Simulation summary

Within transition-state theory on optB88-vdW//r2SCAN+rVV10, the reaction O-H* + Hf(MeCp)2Me2 → O-Hf(MeCp)2Me* + CH4 (Hf(MeCp)2Me2 = dimethylbis(methylcyclopentadienyl)hafnium) at a full inhibitor layer of bis(dimethylamino)dimethylsilane (bound by SiMe2(NMe2)2 + H* → SiC4H12N* + C2H7N; 2.1 per nm²) on OH-terminated amorphous SiO₂ (4.1 OH nm⁻²) (1.45 nm² cell, gas at 10 Pa) (remark: not checked against measurements; one patch of a glass that a learned potential made; the slab has a lower form; with estimated vibrations) is found to have an Arrhenius Ea of the reaction from the adsorbed state at 250 °C of 1.67 eV, a log10 of the surface reaction rate constant relative to the adsorbed state, k in s⁻¹, T = 250 °C of -4.7, a log10 of the rate constant of the reverse reaction in s⁻¹ at 250 °C of -6.3 and a log10 γ (γ = reaction probability per collision) at 250 °C of -12.4.

The reaction C2H3O2* + H2O → AcOH + OH* at a full inhibitor layer of acetic acid (bound by AcOH + OH* → C2H3O2* + H2O; 5.4 per nm²) on amorphous Al2O3 with 7.2 OH per nm² (1.11 nm² cell, gas at 10 Pa) was studied in transition-state theory on r2SCAN+rVV10 (remark: this method missed its lab check on layers' densities and losses; a higher saddle may lie on the way; one patch of a glass that a learned potential made; the slab has a lower form; the top comes before the co-reactant splits; with estimated vibrations), where its Arrhenius Ea of the reaction from the adsorbed state at 250 °C equals 1.42 eV, its log10 of the prefactor of the reaction from the adsorbed state in s⁻¹ at 250 °C equals 13.2, its log10 of the surface reaction rate constant relative to the adsorbed state, k in s⁻¹, T = 250 °C equals -0.5, its log10 of the rate constant of the reverse reaction in s⁻¹ at 250 °C equals 12.5 and its log10 γ (γ = reaction probability per collision) at 250 °C equals -9.3.

Within transition-state theory on rev-vdW-DF2//r2SCAN+rVV10, the reaction Zr(NMe2)4 → C8H23N4Zr* + H* (by C-H scission, on the surface's metal atoms; Zr(NMe2)4 = tetrakis(dimethylamido)zirconium) on clean TiN(100) (1.16 nm² cell, gas at 10 Pa) (remark: this method missed its lab check on sticking probabilities; crowded by its periodic images) is found to have an Arrhenius Ea of the reaction from the adsorbed state at 250 °C of 0.80 eV, a log10 of the surface reaction rate constant relative to the adsorbed state, k in s⁻¹, T = 250 °C of 4.7, a log10 of the rate constant of the reverse reaction in s⁻¹ at 250 °C of 6.5 and a log10 γ (γ = reaction probability per collision) at 250 °C of 0.0.

The reaction Si-H* + MoCl5 → Si-MoCl4* + HCl on H-passivated Si(100)-2×1 with each dimer atom bonded to one H (1.18 nm² cell, gas at 10 Pa) was studied in transition-state theory on optB88-vdW//r2SCAN+rVV10 (remark: r2SCAN+rVV10 missed its lab check on sticking probabilities; with estimated vibrations), where its Arrhenius Ea of the reaction from the adsorbed state at 250 °C equals 0.79 eV, its log10 of the surface reaction rate constant relative to the adsorbed state, k in s⁻¹, T = 250 °C equals 4.8, its log10 of the rate constant of the reverse reaction in s⁻¹ at 250 °C equals 8.1 and its log10 γ (γ = reaction probability per collision) at 250 °C equals -4.1.

Within transition-state theory on ωB97M-V//r2SCAN+rVV10, the reaction N-H* + Ru(EtCp)2 → N-Ru(EtCp)* + EtCpH (Ru(EtCp)2 = bis(ethylcyclopentadienyl)ruthenium) at a full inhibitor layer of 1,2,4-triazole (bound by triazole + NH2* → C2H2N3* + NH3; 3.4 per nm²), less one molecule per cell, on amorphous Si₃N₄, surface groups: 4.3 NH₂/nm² + 4.3 NH/nm² (1.16 nm² cell, gas at 10 Pa) (remark: not checked against measurements; its edge-sharing tetrahedra may be unusually reactive; one patch of a glass that a learned potential made; the slab has a lower form; with estimated vibrations) is found to have an Arrhenius Ea of the reaction from the adsorbed state at 250 °C of 3.45 eV, a log10 of the surface reaction rate constant relative to the adsorbed state, k in s⁻¹, T = 250 °C of -20.3, a log10 of the rate constant of the reverse reaction in s⁻¹ at 250 °C of 4.2, a kB T² d ln k_des/dT for the gaseous product at 250 °C of 0.62 eV, a base-10 logarithm of the product desorption rate constant in s⁻¹ at 250 °C of 12.4 and a log10 γ (γ = reaction probability per collision) at 250 °C of -26.9.

Within transition-state theory on r2SCAN+rVV10, the reaction O-H* + Ru(EtCp)2 → O-Ru(EtCp)* + EtCpH (Ru(EtCp)2 = bis(ethylcyclopentadienyl)ruthenium) at a full inhibitor layer of (dimethylamino)trimethylsilane (bound by SiMe3(NMe2) + H* → SiC3H9* + C2H7N; 2.5 per nm²), less one molecule per cell, on OH-terminated amorphous HfO₂ (6.7 OH nm⁻²) (1.19 nm² cell, gas at 10 Pa) (remark: not checked against measurements; from a constrained structure, not a true saddle; one patch of a glass that a learned potential made; with estimated vibrations) is found to have an Arrhenius Ea of the reaction from the adsorbed state at 250 °C of 2.36 eV, a log10 of the prefactor of the reaction from the adsorbed state in s⁻¹ at 250 °C of 12.5, a log10 of the surface reaction rate constant relative to the adsorbed state, k in s⁻¹, T = 250 °C of -10.2, a log10 of the rate constant of the reverse reaction in s⁻¹ at 250 °C of 8.3 and a log10 γ (γ = reaction probability per collision) at 250 °C of -19.4.

Within transition-state theory on rev-vdW-DF2//r2SCAN+rVV10, the reaction HfCp(NMe2)3 → C11H22HfN3* + H* (by C-H scission; HfCp(NMe2)3 = (cyclopentadienyl)tris(dimethylamido)hafnium) at a full inhibitor layer of diethyl sulfide (bound by Et2S → C2H5S* + C2H5*; 2.7 per nm²) on W(110) (clean surface) (1.48 nm² cell, gas at 10 Pa) (remark: not checked against measurements; the inhibitors move aside, over an unknown barrier; with estimated vibrations) is found to have an Arrhenius Ea of the reaction from the adsorbed state at 250 °C of 1.39 eV, a log10 of the surface reaction rate constant relative to the adsorbed state, k in s⁻¹, T = 250 °C of -5.2, a log10 of the rate constant of the reverse reaction in s⁻¹ at 250 °C of 10.1 and a log10 γ (γ = reaction probability per collision) at 250 °C of -19.3.

Within transition-state theory on rev-vdW-DF2//r2SCAN+rVV10, the reaction Ru(dmpd)2 → C14H21Ru* + H* (by C-H scission; Ru(dmpd)2 = bis(2,4-dimethylpentadienyl)ruthenium) at a full inhibitor layer of (dimethylamino)trimethylsilane (bound by SiMe3(NMe2) → SiC5H14N* + ½ H2; 1.9 per nm²) on Ru(0001) (clean surface) (1.57 nm² cell, gas at 10 Pa) (remark: not checked against measurements; an unconfirmed saddle; the inhibitors move aside, over an unknown barrier; with estimated vibrations) is found to have an Arrhenius Ea of the reaction from the adsorbed state at 250 °C of 0.79 eV, a log10 of the surface reaction rate constant relative to the adsorbed state, k in s⁻¹, T = 250 °C of 4.7, a log10 of the rate constant of the reverse reaction in s⁻¹ at 250 °C of 5.8 and a log10 γ (γ = reaction probability per collision) at 250 °C of -13.9.

The reaction SiMe2(nOct)(NMe2) → C12H28NSi* + H* (by C-H scission; SiMe2(nOct)(NMe2) = (dimethylamino)dimethyl(octyl)silane) on bare Cu(111) (1.48 nm² cell, gas at 10 Pa) was studied in transition-state theory on r2SCAN+rVV10 (remark: this method missed its lab check on sticking probabilities; crowded by its periodic images), where its Arrhenius Ea of the reaction from the adsorbed state at 250 °C equals 1.04 eV, its log10 of the prefactor of the reaction from the adsorbed state in s⁻¹ at 250 °C equals 12.1, its log10 of the surface reaction rate constant relative to the adsorbed state, k in s⁻¹, T = 250 °C equals 2.1, its log10 of the rate constant of the reverse reaction in s⁻¹ at 250 °C equals 4.3 and its log10 γ (γ = reaction probability per collision) at 250 °C equals -1.1.

Within transition-state theory on r2SCAN+rVV10, the reaction [C2H5O]* + Ru(tmm)(CO)3 → [C2H5O]Ru(tmm)(CO)2* + CO (Ru(tmm)(CO)3 = tricarbonyl(trimethylenemethane)ruthenium) at a full inhibitor layer of ethanol (bound by EtOH → C2H5O* + ½ H2; 4.2 per nm²) on Pt(111) (clean surface) (1.67 nm² cell, gas at 10 Pa) (remark: not checked against measurements; an unconfirmed saddle; the reference layer relaxed to a lower form; with estimated vibrations) is found to have an Arrhenius Ea of the reaction from the adsorbed state at 250 °C of 1.62 eV, a log10 of the prefactor of the reaction from the adsorbed state in s⁻¹ at 250 °C of 11.8, a log10 of the surface reaction rate constant relative to the adsorbed state, k in s⁻¹, T = 250 °C of -3.9, a log10 of the rate constant of the reverse reaction in s⁻¹ at 250 °C of 9.7 and a log10 γ (γ = reaction probability per collision) at 250 °C of -17.5.

Within transition-state theory on optB88-vdW//r2SCAN+rVV10, the reaction Hhfac → C5HF6O2* + H* (by C-H scission; Hhfac = hexafluoroacetylacetone (enol)) on Mo(110) (clean surface) (1.12 nm² cell, gas at 10 Pa) (remark: r2SCAN+rVV10 missed its lab check on sticking probabilities) is found to have an Arrhenius Ea of the reaction from the adsorbed state at 250 °C of 0.58 eV, a log10 of the surface reaction rate constant relative to the adsorbed state, k in s⁻¹, T = 250 °C of 7.9, a log10 of the rate constant of the reverse reaction in s⁻¹ at 250 °C of 4.1 and a log10 γ (γ = reaction probability per collision) at 250 °C of 0.0.